Calculated properties

Crystal	Space group	Case	Method	Remark	Result
Hf5MoRu4	P4/mmm	(110) surface, 6.8 Å film	r2SCAN meta-GGA	-	mean distance to the nearest neighbour 2.738 Å; distance between the film's outermost nuclei 4.782 Å; shortest distance between two atoms 2.666 Å
Zr₃NbN₄	#166	(112̄0) face, 4.8 Å thick film	r2SCAN meta-GGA	-	mean distance to the nearest neighbour 2.183 Å; distance between the film's outermost nuclei 3.084 Å; shortest distance between two atoms 2.147 Å
KOsF6	R-3	(11-20) surface, 11.3 Å film	r2SCAN meta-GGA	-	mean distance to the nearest neighbour 2.009 Å; distance between the film's outermost nuclei 10.42 Å; shortest distance between two atoms 1.888 Å
Pd₂Te₂SeS	#156	2D slab, 3-layer slab	r²SCAN+D3(BJ)	-	mean distance to the nearest neighbour 2.572 Å; height between the outermost atoms 27.26 Å; mean spacing of the layers 9.824 Å
SrAg₃Ga₂	#12	(110) face, 8.2 Å thick film	r2SCAN meta-GGA	-	mean distance to the nearest neighbour 2.693 Å; distance between the film's outermost nuclei 7.709 Å; shortest distance between two atoms 2.488 Å
CuAsO₄	#109	(110) face, 6.7 Å thick film	r2SCAN meta-GGA	-	mean distance to the nearest neighbour 1.800 Å; distance between the film's outermost nuclei 6.330 Å; shortest distance between two atoms 1.724 Å
HfNb₂WN₄	#187	(112̄0) face, 5.9 Å thick film	r2SCAN meta-GGA	-	mean distance to the nearest neighbour 2.067 Å; distance between the film's outermost nuclei 4.505 Å; shortest distance between two atoms 1.988 Å
Ba₂SrIn	#82	(110) face, 10.0 Å thick film	DFT (PBEsol)	-	mean distance to the nearest neighbour 3.401 Å; distance between the film's outermost nuclei 9.000 Å; shortest distance between two atoms 3.304 Å
MgPbF₆	#148	(112̄0) face, 8.0 Å thick film	r2SCAN meta-GGA	-	mean distance to the nearest neighbour 1.994 Å; distance between the film's outermost nuclei 7.551 Å; shortest distance between two atoms 1.915 Å
Ti2GeN	R-3m	(11-20) surface, 9.0 Å film	r2SCAN meta-GGA	-	mean distance to the nearest neighbour 2.189 Å; distance between the film's outermost nuclei 7.460 Å; shortest distance between two atoms 1.969 Å
Ca2YGa6	-	(10-10) film, about 13 Å thick ({11-20} on the underlying hexagonal axes), with Cd for the outermost Ca	DFT (PBEsol)	-	mean distance to the nearest neighbour 2.732 Å; height between the outermost atoms 11.39 Å; distance from a replaced site to the nearest atom of the rest of the film 3.044 Å
Cs₂SrZn₂Se₄	#12	(010) face, 6.3 Å thick film	HSE06 hybrid DFT	-	mean distance to the nearest neighbour 2.699 Å; distance between the film's outermost nuclei 4.476 Å; shortest distance between two atoms 2.251 Å
La₂Rh₂Zn	-	(001)-oriented film, film thickness ~12 Å, plane indexed on the ordered lattice, Pt replacing the outermost Rh atoms	DFT (PBEsol)	-	mean distance to the nearest neighbour 2.672 Å; height between the outermost atoms 10.67 Å; distance from a replaced site to the nearest atom of the rest of the film 2.496 Å
LiTbSe₂	#166	(112̄0) face, 8.1 Å thick film	DFT (PBEsol)	-	mean distance to the nearest neighbour 2.618 Å; distance between the film's outermost nuclei 6.208 Å; shortest distance between two atoms 2.534 Å
HfMoN2	P-6m2	(11-20) surface, 5.9 Å film	r2SCAN meta-GGA	-	mean distance to the nearest neighbour 2.089 Å; distance between the film's outermost nuclei 4.557 Å; shortest distance between two atoms 2.013 Å
Pb₂O₃	#62	(001) face, 11.7 Å thick film	HSE06 hybrid DFT	-	mean distance to the nearest neighbour 2.135 Å; distance between the film's outermost nuclei 11.11 Å; shortest distance between two atoms 2.020 Å
Nb₃Pd	#65	(010) face, 4.4 Å thick film	r2SCAN meta-GGA	-	mean distance to the nearest neighbour 2.692 Å; distance between the film's outermost nuclei 2.301 Å; shortest distance between two atoms 2.651 Å
CaRhSi	P4/nmm	(100) surface, 6.1 Å film	DFT (PBEsol)	-	mean distance to the nearest neighbour 2.543 Å; distance between the film's outermost nuclei 4.597 Å; shortest distance between two atoms 2.330 Å
SrMgAg	-	(100)-oriented film, film thickness ~9 Å, plane indexed on the ordered lattice, Cu replacing the outermost Ag atoms	DFT (PBEsol)	-	mean distance to the nearest neighbour 2.879 Å; height between the outermost atoms 6.730 Å; distance from a replaced site to the nearest atom of the rest of the film 2.613 Å
LaPtSbO₆	#149	(112̄0) face, 7.9 Å thick film	HSE06 hybrid DFT	-	mean distance to the nearest neighbour 1.973 Å; distance between the film's outermost nuclei 7.146 Å; shortest distance between two atoms 1.873 Å
ScCu₂Si	#63	(001) face, 12.6 Å thick film	r2SCAN meta-GGA	-	mean distance to the nearest neighbour 2.444 Å; distance between the film's outermost nuclei 11.79 Å; shortest distance between two atoms 2.264 Å
HfWTi₂O₈	#65	(100) face, 9.9 Å thick film	r2SCAN meta-GGA	-	mean distance to the nearest neighbour 1.914 Å; distance between the film's outermost nuclei 9.176 Å; shortest distance between two atoms 1.750 Å
CoNi₅	#10	(001) face, 18.0 Å thick film	DFT (PBEsol)	-	mean distance to the nearest neighbour 2.427 Å; distance between the film's outermost nuclei 15.95 Å; shortest distance between two atoms 2.406 Å
AgGa₂AsSe₂	#119	(100) face, 4.0 Å thick film	r2SCAN meta-GGA	-	mean distance to the nearest neighbour 2.376 Å; distance between the film's outermost nuclei 3.158 Å; shortest distance between two atoms 2.279 Å
V5Sb4	I4/m	(110) surface, 20.7 Å film	r2SCAN meta-GGA	-	mean distance to the nearest neighbour 2.641 Å; distance between the film's outermost nuclei 18.76 Å; shortest distance between two atoms 2.496 Å
Ag₅In₂Sn₂	#2	(010) face, 20.3 Å thick film	DFT (PBEsol)	-	mean distance to the nearest neighbour 2.859 Å; distance between the film's outermost nuclei 18.23 Å; shortest distance between two atoms 2.793 Å
Ba2Pd6CuP	R-3m	(11-20) surface, 10.2 Å film	r2SCAN meta-GGA	-	mean distance to the nearest neighbour 2.486 Å; distance between the film's outermost nuclei 9.213 Å; shortest distance between two atoms 2.260 Å
ordered Mg₀.₂Zn₀.₈Se	#82	(100) face, 9.0 Å thick film	HSE06 hybrid DFT	-	mean distance to the nearest neighbour 2.359 Å; distance between the film's outermost nuclei 8.845 Å; shortest distance between two atoms 2.256 Å
MgGa2	P63/mmc	(0001) surface, 13.6 Å film	r2SCAN meta-GGA	-	mean distance to the nearest neighbour 2.712 Å; distance between the film's outermost nuclei 13.67 Å; shortest distance between two atoms 2.573 Å
OI-HfO₂	-	(010) face, 15.0 Å thick film	HSE06 hybrid DFT	-	mean distance to the nearest neighbour 2.065 Å; distance between the film's outermost nuclei 14.21 Å; shortest distance between two atoms 1.968 Å
UIr₂Ge₂	#129	(100) face, 4.1 Å thick film	DFT (PBEsol)	not the ground state	mean distance to the nearest neighbour 2.531 Å; distance between the film's outermost nuclei 3.100 Å; shortest distance between two atoms 2.487 Å
Pd5Ag2	C2/c	(100) surface, 12.3 Å film	r2SCAN meta-GGA	-	mean distance to the nearest neighbour 2.720 Å; distance between the film's outermost nuclei 11.22 Å; shortest distance between two atoms 2.683 Å